## 4H-SiC, Zr-for-Si substitution, 4H polytype, quasi-cubic Si site, charge q = 0, defect density 1 × 10²⁰ cm⁻³, orientation-averaged
r2SCAN + T-matrix and Boltzmann transport results
remark: this method missed its lab check
lattice thermal conductivity at 300 K with defect scattering from the mass difference only: 198 W/(m·K)
lattice thermal conductivity at 300 K with defect scattering from force-constant changes only: 232 W/(m·K)

## HfO2/GaAs(110), Hf atom (bonded to 6 O at 1.95 to 2.58 Å; 5.7 Å into the amorphous HfO2 from the interface) in a stack
r2SCAN ΔSCF on HSE06 geometries results
remark: atoms' shifts narrowly missed their lab check; one small model of the interface; a final state kept from drawing electrons into an empty level; the frozen core made Hf's shifts 21% too large in test molecules
core-level shift (CLS) of Hf 4f from its mean binding energy at interior sites of the amorphous HfO2: -0.05 eV

## dimethylamine (DMA) on clean Ti(0001), undissociated, 0.84 molecules/nm²
r2SCAN+rVV10 results
remark: this method missed its lab check; the slab's magnetism is unchecked; the slab's magnetism is probably much exaggerated
electronic adsorption energy ΔE_ads, exothermic negative: -1.15 eV

## clean Mo(110), MoOF4 adsorbed on a full inhibitor layer of bis(dimethylamino)dimethylsilane (bound by SiMe2(NMe2)2 → SiC6H17N2* + ½ H2; 2.0 per nm²), less one molecule per cell,, surface cell area 1.54 nm²
rev-vdW-DF2//r2SCAN+rVV10 results
remark: not checked against measurements
molecular adsorption energy, E(surface + molecule) − E(surface) − E(molecule): -3.88 eV

## amorphous 2:1:1 indium-gallium-zinc oxide, Ga atom (bonded to 4 O; 3.70 Å from the defect) at an O vacancy (charge 0; the missing O was bonded to 1 In, 1 Ga and 1 Zn; nearest metals Ga at 1.5 Å, In at 1.9 Å, Zn at 2.5 Å, Ga at 3.4 Å and Zn at 3.5 Å)
r2SCAN results
remark: not checked against measurements; a learned potential made the glass; with the core hole its sign may differ
Ga 1s XPS binding energy shift (initial-state approximation) referenced to the mean of all Ga sites in the defect-free film: -0.21 eV
initial-state ΔBE(Ga 1s) vs. the same atom without the defect: 0.04 eV

## silicon dangling bond backed by one germanium, one oxygen and one silicon atom near the interface of HfO2/SiO2 on Si0.75Ge0.25(001) strained to the silicon lattice, 0.6 Å into the Si0.75Ge0.25 from interface 1, the upper (001) face of Si0.75Ge0.25 against SiO2, total charge 0, reaction: Si• + H2S → Si-SH + H
r2SCAN results
remark: one path at one site in one model; the released atom ends up bonded, not free; not checked against measurements
relative energy of the initial state (zero: separated neutral dangling bond and H2S gas molecule): 0.71 eV
EFS − E(DB⁰) − E(H2S, gas): 0.71 eV

## gas-phase dissociation Rh(thd)(CO) → Rh(thd) + CO, thd: 2,2,6,6-tetramethyl-3,5-heptanedionato
PBE0-D3(BJ)//ωB97X-D3(BJ) results
remark: not checked against measurements; a ground state's spin is unsure
dissociation energy at 0 K: 2.41 eV

## gas-phase dissociation GaH(NMe2) → GaH + NMe2
CCSD(T)//ωB97X-D3(BJ) results
remark: not checked against measurements
dissociation energy at 0 K: 1.69 eV

## aqueous ligand substitution [VO2(OH)2]⁻ + C3H4O4 → [VO2(C3H2O4)(H2O)]⁻ + H2O, ligand, in any protonation state: malonate
PBE0-D3(BJ)/SMD//B3LYP-D4 with no outer waters results
remark: not checked against measurements, and ωB97M-V/SMD's mean absolute error on binding constants is 8.1 log units
log K value for the reaction at 25 °C: 1.5

## gas-phase reaction IrF3 + NH3 → IrF2(NH2) + HF
PBE0-D3(BJ) results
remark: not checked against measurements; a ground state's spin is unsure
reaction enthalpy at 298 K: -77.1 kJ/mol
reaction entropy change at 298 K, 1 bar: -28 J/(mol K)

## low-density non-crystalline InGaZnO4 (mass density 5.53 g/cm³), O atom (of a hydroxyl; neighbours Ga at 1.92 Å (which has 4 O), Zn at 1.96 Å (4 O), Zn at 2.39 Å (5 O); H at 0.974 Å; 0.97 Å from the defect) at interstitial H (charge +1; as a hydroxyl; nearest metals Zn at 2.3 Å, Ga at 2.4 Å, Zn at 2.8 Å, Zn at 2.9 Å and Zn at 3.1 Å), 1 eV broadening, energies calibrated against the measured ZnO peak
r2SCAN with half a core hole results
remark: such values missed their lab check; a learned potential made the glass
X-ray absorption onset E_onset at the O K edge (0.25 Mb criterion): 534.52 eV
centroid energy of the O K-edge absorption spectrum between 528 and 548 eV: 540.35 eV
O K-edge XAS peak position (1st of 2 peaks): 536.8 eV
energy of the 2nd of 2 maxima in the oxygen K-edge X-ray absorption spectrum: 540.1 eV

## Na2Si2O5 in the amorphous state, reaction Si-O + H2O → Si-OH + H-O of one molecule with one Si-O bond, lowest among the bonds of this kind examined
rev-vdW-DF2 on r2SCAN+rVV10 geometries results
remark: barely checked against measurements; a learned potential made the glass; probably about 0.2 eV too low, to judge by coupled cluster on molecules; the search is unsure in glasses with a metal; the attacked bond doesn't fully break
energy of the transition state with respect to the separated reactants (free molecule and glass): 0.13 eV

## the aqueous conversion of [Sc(OH)(H2O)5]²⁺ (octahedral, singlet) to [Sc(OH)(H2O)7]²⁺ (dodecahedral, singlet), balanced by liquid water
PBE0-D3(BJ)/SMD//B3LYP-D4 with no outer waters results
remark: not checked against measurements
ΔG°(25 °C): 37.9 kJ/mol

## porous organosilicate glass (SiCOH) with a CH3:Si ratio of 2:3 (Si27C18O45H54 model), one Kr atom, diffusion bottleneck in a single cell, its center 2.49 Å from the closest atom of the guest-free glass, closest contact d(Kr–H) = 2.95 Å
rev-vdW-DF2 on r2SCAN+rVV10 geometries results
remark: not checked against measurements; the glass is a bond-switching model
activation energy for permeation, from the gas phase to the top of the easiest path through the glass: -0.06 eV
energy barrier for diffusion along the easiest path through the glass (highest point minus lowest-energy site): 0.16 eV

## initially bare bixbyite In2O3(111), after replacing 0.6 O per nm² by S, 1.78 nm² supercell
r2SCAN+rVV10 results
ΔV_vac relative to the unmodified surface, referenced to the bulk-like potential in the slab interior: 0.15 eV

## zinc-blende-type Al0.67Sc0.33N alloyed with Gd at a cation fraction of 4.17%, fully relaxed Al30Sc16Gd2N48 supercell, one special quasi-random structure
r2SCAN+rVV10 results
average volume per cation: 23.86 Å3

## rearranged model of OH-containing a-SiO2 with HCl adsorbed at an areal density of 5.5 nm⁻², 1.45 nm² supercell
RPBE//r2SCAN+rVV10 results
remark: a rebuilt layer, which a real surface needn't reach; one patch of a glass that a learned potential made
ΔV_vac relative to the unmodified surface, referenced to the bulk-like potential in the slab interior: 1.07 eV

## a-SiCN:H (39 at.% H, Si36N22C28H54), reaction Si-N + H2 → Si-H + H-N of one molecule with one Si-N bond, one site chosen for a low TS energy: bond length 1.79 Å, Si under attack bound to 1 N and 3 C, departing N bound to 3 Si at 106° and 115° from the bond
r2SCAN+rVV10 results
remark: this method missed its lab check on reaction energies; the glass is a bond-switching model
reaction free energy (25 °C, 1 bar of each gas): 0.74 eV
reaction free energy (400 °C, 1 bar of each gas): 1.22 eV
reaction free energy (900 °C, 1 bar of each gas): 1.87 eV

## Pd5B2 (C2/c)
rev-vdW-DF2 results
remark: not checked against measurements; counts from a falsely ferromagnetic state of an element
Gf at 200 °C (harmonic phonon calculation): -0.282 eV per atom
Gf at 300 °C (harmonic phonon calculation): -0.285 eV per atom
Gf at 400 °C (harmonic phonon calculation): -0.289 eV per atom

## amorphous SiO2 with one OH group per six Si atoms (Si36O75H6 model), reaction Si-O + H2 → Si-H + H-O of one molecule with one Si-O bond, one site picked for a low TS, d(Si–O) = 1.63 Å, CN(attacked Si) = 4 O, CN(leaving O) = 2 Si, θ(Si–O–Si) = 138°, pre-reactive complex
r2SCAN+rVV10 results
remark: the glass is a bond-switching model
distance between the attacked Si and the leaving O: 1.63 angstrom
Si···H separation of the attacked centre and the guest molecule's attacking atom: 4.23 angstrom
distance between the molecule's attacking and transferred hydrogen atoms: 0.75 angstrom
r(leaving O···transferred H): 4.33 angstrom

## Rh_Ni defect 0.7 Å beneath the Si-terminated (111) surface of NiSi2
RPBE on rescaled rev-vdW-DF2 geometries results
remark: the same calculation in rev-vdW-DF2 missed its lab check on pure metals
formation energy of substitutional Rh on the Ni site, referenced to solid Rh and ferromagnetic solid Ni: -0.55 eV
impurity segregation energy, E(this site) − E(same site type 3.8 Å deep): 0.11 eV

## gaseous PH2(iPr), name: isopropylphosphine
CCSD(T)//ωB97X-D3(BJ) results
remark: not checked against measurements
adiabatic ionization energy (AIE): 8.72 eV

## solid Ga(dmae)2Cl, molecular crystal, space group Pna21, 4 formula units per primitive cell, an ordered model of a disordered crystal
rev-vdW-DF2 results
average gallium–chlorine bond length: 2.282 angstrom
average gallium–oxygen bond length: 1.871 angstrom
average gallium–nitrogen bond length: 2.159 angstrom
closest intermolecular H···H contact: 2.04 angstrom
shortest intermolecular d(O···H): 2.38 angstrom
shortest intermolecular d(Cl···H): 2.76 angstrom

## tetragonal (P42/nmc) HfO2 with Y on 12.5% of the cation sites and compensating vacancies on 3.12% of the O sites, with the dopants clustered on neighbouring sites, stress-free, Hf28Y4O62 cell
r2SCAN+rVV10 results
mean Bader net atomic charge on yttrium: 2.24 e
mean Bader net atomic charge on hafnium: 2.73 e
mean Bader net atomic charge on oxygen: -1.38 e

## reaction TiCpCl3* + SiCl3* → TiCpCl2* + SiCl4* on Si-terminated TiSi(210) (axes b < c < a)
optB88-vdW//rev-vdW-DF2 results
remark: this method puts whole depositions too far uphill
ΔE_rxn (species adsorbed separately): 1.28 eV

## AlCl2* + CuCl* -> AlCl3* + Cu* on Al-terminated θ-CuAl2 (001)
harmonic transition-state theory on r2SCAN+rVV10//rev-vdW-DF2 results
remark: the same calculation in rev-vdW-DF2 missed its lab check on barriers
log₁₀(k1/s⁻¹), forward step, per site with θ = 1 for each adsorbed reactant, T = 200 °C: 8.9
log₁₀(k1/s⁻¹), forward step, per site with θ = 1 for each adsorbed reactant, T = 300 °C: 9.5
log₁₀(k1/s⁻¹), forward step, per site with θ = 1 for each adsorbed reactant, T = 400 °C: 10.0

## CH3C(O)NCH on Cu(111)
rev-vdW-DF2 results
remark: this method missed its lab check
formation energy with CH4(g), NH3(g), H2O(g) and H2(g) as reference species: 4.60 eV

## the reaction Al(Me-amd)I2* → AlI2* + Me-amd* on Al/Co-terminated CoAl(110), Me-amd: N,N'-dimethylacetamidinate
harmonic transition-state theory on optB88-vdW//rev-vdW-DF2 results
remark: the same calculation in rev-vdW-DF2 missed its lab check on barriers; close to its periodic image, so may depend on the cell's size; only an estimate, as no saddle converged; further bonds break past the saddle
log10 of the probability of reaction per surface impingement from the gas at 300 °C: -1.6

## vacuum-separated HfO2 (011) slab containing 12 cation planes and constructed from the antipolar orthorhombic structure (space group Pbca), 10.0 x 5.2 x 5.0 Å reference cell for hkl, uncovered surfaces
LDA on r2SCAN+rVV10 geometries results
remark: not checked against measurements
surface formation energy (mean of both faces): 2.1 J/m2
energy difference E − Em (m: bulk monoclinic P21/c phase): 418.5 meV per cation
polymorph energy of the bulk from which the slab was cut, measured from the monoclinic (P21/c) bulk: 28.9 meV per cation
magnitude of the vacuum-level offset between the two faces: 0.00 eV

## bare anatase TiO2(101) slab, ordered monolayer of the sulfonic acid C8H18O3S (R-SO3H → RSO3* + H*, R = octyl, H* on a surface anion), surface density 3.45 molecules per nm², 2 in each cell
r2SCAN+rVV10 on rev-vdW-DF2 geometries results
remark: not checked against measurements
monolayer formation energy per molecule from the uncoated substrate and the vapor (negative values favorable): -2.57 eV

## Ge DB backed by three Ge atoms near the Ge(001)/HfO2 interface, 0.7 Å into the Ge from interface 2, the lower (001) face of Ge against HfO2, total charge +1, reaction: Ge-H + H on an anion → bare Ge + H2
r2SCAN results
remark: one path at one site in one model; the end was held apart, and is no minimum; the H2 is bound to the site; not checked against measurements
E_final − [E(isolated DB⁰) + E(H2, gas) + E(h⁺ at Ge VBM)]: 0.42 eV

## reaction (Cp)* → cyclo[CCHCHCHCH]* + H* on Al-terminated γ-TiAl(110)
harmonic transition-state theory on r2SCAN+rVV10//rev-vdW-DF2 results
remark: the same calculation in rev-vdW-DF2 missed its lab check on barriers; the slab's lower magnetic state isn't used
log10 kf(200 °C) in s⁻¹: 3.2
log10 kf(300 °C) in s⁻¹: 4.9
log10 kf(400 °C) in s⁻¹: 6.0
log₁₀(k_−1/s⁻¹), reverse step, per site with θ = 1 for each reacting adsorbate, T = 300 °C: 3.9